Calculated properties

| Crystal | Symmetry | Theory | Density of states within about 0.4 eV of the Fermi level [states/eV per atom] |
|---|---|---|---|
| tetragonal Sc4SiTe3 | I4/mmm | DFT-r2SCAN | 0.445 |